DFT results

r2SCAN+rVV10 gives Sb2P4O13 in C2/c an effective electron mass at 2° to the c direction of 0.88 m₀, an electron mass parallel to the b-axis of 1.7 m₀ and a m<sub>e</sub>* (2° from a*) of 13 m₀.
r2SCAN+U predicts that Co<sub>3</sub>Mn(PO<sub>4</sub>)<sub>4</sub> in #6 has an electron effective mass along a of 3.1 m₀ and an electron mass parallel to the b-axis of 3.5 m₀.
r2SCAN+rVV10 predicts that Sr3SbP in P21/c has a m<sub>e</sub>* at 9° from [101] of 0.25 m₀, a m<sub>e</sub>* at 11° from [10−1] of 0.28 m₀ and an electron mass parallel to the b-axis of 0.52 m₀.
r2SCAN+rVV10 gives In2Se3 in R-3 an effective mass of electrons in the (001) plane of 0.073 m₀ and an effective mass of electrons along the crystallographic c axis of 0.065 m₀. In experiments on In2Se3 (phase not stated), the electron mass is 0.24 m_e.
r2SCAN+U predicts that SmMnTeO<sub>6</sub> in #9 has a m<sub>e</sub>* (9° from a*) of 5.0 m₀, an electron mass parallel to the b-axis of 6.2 m₀ and an effective electron mass at 9° to the c direction of 24 m₀.
r2SCAN+rVV10 gives C<sub>14</sub>H<sub>10</sub>BrMnN<sub>2</sub>O<sub>3</sub>S in #2 a m<sub>e</sub>* at 26° from [10−1] of 2.2 m₀, a m<sub>e</sub>* at 13° from [1−11] of 14 m₀ and a conduction-band effective mass 20° off the ac-plane normal of 18 m₀.
r²SCAN predicts that EuCrO<sub>4</sub>(OH) in #14 has an effective mass of electrons at an angle of 6° to the crystallographic a axis of 27 m₀, an electron effective mass in a direction tilted 6 degrees from the perpendicular to the ab plane of 45 m₀ and an electron mass parallel to the b-axis of 50 m₀.
r²SCAN predicts that K<sub>3</sub>MnCrO<sub>8</sub> in #160 has an effective mass of electrons in the (001) plane of 25 m₀.
r²SCAN predicts that olivine-type Mn<sub>2</sub>SiSe<sub>4</sub> has an electron mass parallel to the b-axis of 0.54 m₀, an effective mass of electrons along the crystallographic c axis of 0.77 m₀ and an electron effective mass along a of 0.82 m₀.
r²SCAN predicts that Rb3(B12H12)Br in R-3m has an effective mass of electrons in the (001) plane of 0.42 m₀ and an effective mass of electrons along the crystallographic c axis of 0.49 m₀.
r²SCAN predicts that Li3TmBi2Se6 in C2/m has an effective mass of electrons at an angle of 3° to the crystallographic a axis of 0.30 m₀, an electron mass parallel to the b-axis of 0.31 m₀ and an electron effective mass in a direction tilted 3 degrees from the perpendicular to the ab plane of 3.5 m₀.
r2SCAN+rVV10 predicts that Bi2SnSe4 in Cmcm has an electron effective mass along a of 0.097 m₀, an electron mass parallel to the b-axis of 0.18 m₀ and an effective mass of electrons along the crystallographic c axis of 1.6 m₀.
r2SCAN+rVV10 predicts that C<sub>10</sub>H<sub>8</sub>ClNO in #2 has a m<sub>e</sub>* at 11° from [101] of 4.2 m₀, a m<sub>e</sub>* at 25° from [1−1−1] of 9.1 m₀ and a m<sub>e</sub>* at 15° from [11−1] of 18 m₀.
r2SCAN+rVV10 gives C<sub>4</sub>H<sub>12</sub>BN in #2 a m<sub>e</sub>* at 30° from [1−11] of 0.81 m₀, a m<sub>e</sub>* at 16° from [011] of 2.3 m₀ and a m<sub>e</sub>* at 22° from [11−1] of 2.9 m₀.
r²SCAN gives La<sub>3</sub>Re<sub>2</sub>O<sub>10</sub> in #12 an electron mass parallel to the b-axis of 2.8 m₀, an electron effective mass perpendicular to the bc plane of 3.4 m₀ and an effective mass of electrons along the crystallographic c axis of 9.2 m₀.
r²SCAN gives Pb4CmF11 in R3m an effective mass of electrons in the (001) plane of 14 m₀.